{"compound": "AlN (wurtzite), Zn content 33.3% and Ta content 16.7% of cation sites", "system": "no applied stress, one quasirandom Al24Zn16Ta8N48 supercell, single-domain homogeneous reversal by way of the h-BN-type structure", "method": "r²SCAN+rVV10", "average relative displacement of anions and cations on polarization reversal [Å]": 1.129, "effective charge of an anion over its travel [e]": -2.98}
{"compound": "HfZrO4", "space_group": "Pc", "system": "Al on Zr's site next to F on O's site, polar orthorhombic phase, Hf and Zr in alternate (001) planes, charge 0, on the O site with 2 Zr at 2.04 to 2.16 Å and 1 Hf at 2.13 Å, atom: Hf with 6 O at 2.01 to 2.19 Å and 1 F at 2.39 Å, 2.4 Å from the defect", "method": "r²SCAN ΔSCF", "remark": "such values missed their lab check, which had only other elements; the frozen core may make Hf's shifts 10 to 20% too large", "Hf 4f binding energy shift with respect to the pristine bulk [eV]": 0.24, "initial-state contribution to the Hf 4f core-level shift relative to the perfect crystal [eV]": 0.22, "ΔE_B(Hf 4f) due to final-state effects (vs. the pristine host) [eV]": 0.02}
{"compound": "silicon", "system": "tellurium-boron pair (Te_Si–B_Si), charge 0, Cs but nearly C3v symmetry, local vibrational mode: the highest of 2", "method": "r2SCAN", "remark": "a nearby empty level may soften the modes too much", "Δω_harm (¹¹B→¹⁰B at defect B) [cm⁻¹]": 25.3}
{"compound": "gas-phase ion-pair formation e⁻ + HfCl3(OtBu) → HfCl2(OtBu)⁺ + Cl⁻ + e⁻", "method": "B2GP-PLYP-D3(BJ)//ωB97X-D3(BJ)", "remark": "not checked against measurements", "0 K thermochemical limit for the reaction [eV]": 8.71}
{"compound": "TS geometry for migration of atomic fluorine into the Al3Sc(111) surface terminated by both Al and Sc", "system": "between the most stable absorbed states of F at depths ≤ 2.15 Å and 2.15–4.3 Å, at 1.1 atoms/nm²", "method": "rev-vdW-DF2", "vibrational wavenumber of F in the frozen host (lower of two modes normal to the path) [cm⁻¹]": 267, "higher frequency of the two F modes orthogonal to the reaction coordinate in a rigid host [cm⁻¹]": 351}
{"compound": "amorphous In-Hf-Zn oxide (In:Hf:Zn = 3:1:2)", "method": "r2SCAN", "remark": "a learned potential made the glass; not checked against measurements", "share of linked metal-oxygen polyhedra that share a corner [%]": 72, "share of linked metal-oxygen polyhedra that share an edge [%]": 27, "share of linked metal-oxygen polyhedra that share a face [%]": 1}
{"compound": "polar orthorhombic HfO2 (space group 29) with a cation-site Si fraction of 6.25%", "system": "biaxially strained (+1%) (111) film, single Hf30Si2O64 SQS, coherent polarization reversal by exchange of the polar and nonpolar spacer layers", "method": "PBEsol", "remark": "the same calculation in r2SCAN+rVV10 missed its lab check; real films switch at far lower fields", "intrinsic coercive field for forward switching, from the steepest slope of the energy path [MV/cm]": 7.9, "ideal coercive field from the steepest point of the switching energy profile, backward [MV/cm]": 8.0}
{"compound": "gas-phase dissociative ionization e⁻ + GaH3(py) → GaH3⁺ (as loosely held pieces) + pyridine + 2 e⁻", "system": "py: pyridine", "method": "r²SCAN-D4//ωB97X-D3(BJ)", "remark": "not checked against measurements", "0 K thermochemical limit for the reaction [eV]": 11.17}
{"compound": "gaseous PtCl2(CO)⁻", "system": "doublet, anion of: carbonyldichloroplatinum", "method": "ωB97X-D3(BJ)", "zero-point vibrational energy (ZPVE) [eV]": 0.276, "smallest harmonic wavenumber [cm⁻¹]": 78, "highest normal-mode frequency (harmonic) [cm⁻¹]": 2094}
{"compound": "a-InGaO (In:Ga = 3:1)", "system": "In atom (neighbours O at 2.07, 2.07, 2.12, 2.18 and 2.34 Å; nearest metal In at 3.08 Å; 3.35 Å from the defect) at interstitial H (charge +1; as a hydroxyl; nearest metals Ga at 2.3 Å, In at 2.6 Å, In at 2.8 Å, In at 3.0 Å and In at 3.0 Å)", "method": "r2SCAN", "remark": "such values missed their lab check, which had only other elements; a learned potential made the glass", "¹¹⁵In quadrupole coupling C_Q (eQV_zz/h) [MHz]": -177, "electric field gradient asymmetry parameter": 0.53}
{"compound": "the gas-phase ion-pair formation e⁻ + CH2CHO → HCO⁺ + CH2⁻ + e⁻", "system": "parent molecule: vinoxy radical", "method": "r²SCAN-D4//ωB97X-D3(BJ)", "remark": "not checked against measurements", "0 K thermochemical limit for the reaction [eV]": 12.05}
{"compound": "H at an interstitial site in low-density amorphous InGaZnO4, ρ = 4.75 g cm⁻³", "method": "r2SCAN", "remark": "a learned potential made the glass; the activation energy is too high, to judge by measurements", "sample-to-sample standard deviation of the long-range migration barrier out of the deepest site, charge state +1 [eV]": 0.18}
{"compound": "NH2* on Ir(111) at an acac precoverage of 1.9 nm⁻²", "system": "1.61 nm² cell, acac: acetylacetonate", "method": "RPBE//rev-vdW-DF2", "remark": "the same calculation in rev-vdW-DF2 missed its lab check on clean surfaces", "formation energy referenced to gas-phase NH3 and H2 [eV]": 0.17}
{"compound": "aqueous etching reaction in which HF acts with ethanoic acid to split the Si–N bond of Si(OH)3-N(SiH3)2 (a model cluster for Si3N4)", "system": "with 3 extra water molecules treated explicitly, 1 mol L⁻¹ preassembled etchant, via an associative pathway", "method": "ωB97M-V/C-PCM//B3LYP-D4", "remark": "this method missed its lab check", "reactant-complex free energy at 25 °C, referenced to the free reactants [kJ/mol]": 26.1, "ΔG‡(TS1) vs. separated reactants (Si–F formation, 25 °C) [kJ/mol]": 62.4, "ΔG of the first intermediate (adduct) vs. separated reactants at 25 °C [kJ/mol]": 31.3, "G_rel of the 2nd TS (2 H transfers, T = 25 °C, zero at isolated reactants) [kJ/mol]": 71.8, "relative Gibbs energy of the adduct INT2 (25 °C, separated reactants as zero) [kJ/mol]": 13.7, "TS3 free energy vs. free reactants (Si-N bond rupture, 25 °C) [kJ/mol]": 24.5}
{"compound": "surface reaction CCHCHCHC_ads → CCHCCHC_ads + H_ads on single-crystal Co(0001)", "method": "rev-vdW-DF2", "d(C–H) at the transition state for the bond being cleaved [Å]": 1.63, "magnitude of the imaginary vibrational wavenumber at the saddle point, slab kept rigid [cm⁻¹]": 806, "q_Bader(ads) at the TS [e]": -1.36, "zero-point energy correction to the forward activation energy [eV]": -0.18}
{"compound": "a-InGaZnO (In:Ga:Zn = 2:1:2)", "system": "O atom (bonded to 1 In and 3 Zn; 3.17 Å from the defect) at an O vacancy holding one H (charge -1; as H on metal; the missing O was bonded to 2 In and 2 Zn; nearest metals Zn at 2.0 Å, In at 2.1 Å, In at 2.3 Å, Zn at 2.4 Å and Ga at 2.7 Å)", "method": "r2SCAN", "remark": "not checked against measurements; a learned potential made the glass; it may ionize in a larger cell; metals trap two of the electrons, and in HSE06 such forms are almost never as stable as charge +1; without the cell's charged background, about 0.2 eV higher per unit of positive charge; with the core hole its sign may differ", "initial-state contribution to the O 1s binding energy shift from the average over O atoms in the defect-free film [eV]": -0.13, "ΔE_B(O 1s, initial state) with respect to the same site in the defect-free cell [eV]": -0.01}
{"compound": "a-Ta2O5 with a surface OH coverage of 4.7 per nm²", "system": "reaction [C5H13O2Si]* + Ru(tmm)(CO)3 → [C5H13O2Si]Ru(tmm)(CO)2* + CO (Ru(tmm)(CO)3 = tricarbonyl(trimethylenemethane)ruthenium) at a full inhibitor layer of trimethoxy(propyl)silane (bound by Si(nPr)(OMe)3 + H* → SiC5H13O2* + CH4O; 1.6 per nm²), less one molecule per cell,, simulation cell cross-section 1.27 nm²", "method": "r²SCAN+rVV10", "remark": "an unconfirmed saddle; one patch of a glass that a learned potential made; the slab has a lower form", "TS bond length of the reacting Ru–O pair [Å]": 2.70, "TS bond length of the reacting Ru–C pair [Å]": 2.70}
{"compound": "reaction Ru(Me-amd)2(CO)2* + H* → Ru(Me-amd)(CO)2* + HMe-amd* on Ru(0001) precovered with 5.0 H per nm²", "system": "1.59 nm² cell, HMe-amd: N,N'-dimethylacetamidine, Me-amd: N,N'-dimethylacetamidinate", "method": "harmonic transition-state theory on optB88-vdW//rev-vdW-DF2", "remark": "the same calculation in rev-vdW-DF2 missed its lab check on clean surfaces' barriers; the saddle has no imaginary mode on a rigid slab; the search may have missed a lower arrangement of the layer; the barrier may be too low, as DFT didn't follow the whole path; DFT didn't follow the whole path; may be too fast, as any rise to the separated fragments isn't counted", "log10 of the site-normalized forward rate constant in s⁻¹ at unit coverages, 200 °C": 6.1, "log10 of the site-normalized forward rate constant in s⁻¹ at unit coverages, 300 °C": 7.4, "log10 of the site-normalized forward rate constant in s⁻¹ at unit coverages, 400 °C": 8.3}
{"compound": "gaseous SiCl3(NEtMe)", "system": "name: trichloro(ethylmethylamino)silane", "method": "ωB97M-V//ωB97X-D3(BJ)", "contribution of chlorine 3p atomic orbitals to the molecular orbital holding the excess electron in the relaxed anion [%]": 35, "contribution of silicon 3s atomic orbitals to the molecular orbital holding the excess electron in the relaxed anion [%]": 26, "contribution of silicon 3p atomic orbitals to the molecular orbital holding the excess electron in the relaxed anion [%]": 26, "fraction of the excess-electron orbital not spanned by the occupied free-atom shells at the anion equilibrium geometry [%]": 4, "r.m.s. radius of the attached electron's orbital in the geometry-optimised anion [Å]": 2.1}
{"compound": "aqueous-phase [Ge(OH)2(H2O)]", "system": "trigonal pyramidal, spin multiplicity 1", "method": "B3LYP-D4/C-PCM with no outer waters", "highest vibrational wavenumber in the harmonic approximation [cm⁻¹]": 3801}
{"compound": "a-InGaZnO (In:Ga:Zn = 2:1:1)", "system": "O atom (bonded to 2 In and 2 Ga; 3.42 Å from the defect) at interstitial H (charge -1; as a hydroxyl; nearest metals In at 2.8 Å, In at 2.8 Å, In at 2.9 Å, In at 3.0 Å and In at 3.1 Å)", "method": "r2SCAN", "remark": "such values missed their lab check; a learned potential made the glass; it may ionize in a larger cell; metals trap two of the electrons, and in HSE06 such forms are almost never as stable as charge +1; includes a lasting rearrangement of the glass", "electric quadrupole coupling constant C_Q of the O-17 nucleus [MHz]": -2.84, "electric field gradient asymmetry parameter": 0.40}
{"compound": "β-silicon nitride", "system": "oxygen-carbon pair (O_i–C_N), charge +2, spin 1/2, on the N site with 3 Si at a mean 1.73 Å, about C1 symmetry, nucleus: Si with 3 N at 1.70 to 1.72 Å and 1 C at 1.85 Å, 1.85 Å from the atom with the most spin", "method": "HSE06", "remark": "the isotropic part lacks core polarization", "A_iso(²⁹Si) [MHz]": 37.9, "anisotropic ²⁹Si hyperfine constant b (A∥ = a + 2b) [MHz]": 2.34}
{"compound": "gaseous TeBr⁺", "system": "triplet, cation of: tellurium monobromide", "method": "PBE0-D3(BJ)//ωB97X-D3(BJ)", "remark": "the singlet is spin-contaminated, so the true gap is probably about twice this", "singlet–triplet electronic energy gap (E_S − E_T) [eV]": 0.29}
{"compound": "2H-MoS2 (P63/mmc) containing 2.3×10²¹ cm⁻³ substitutional Re_Mo defects (12.5% of Mo sites)", "system": "layered bulk, neutral dopants in a periodic supercell, undoped r2SCAN+rVV10 lattice parameters, without SOC", "method": "HSE06 on r²SCAN+rVV10 geometries", "remark": "this method missed its lab check; the sampled k-points may miss some valleys", "electron Drude effective mass [m_0]": 0.697, "ħω_p [eV]": 2.14}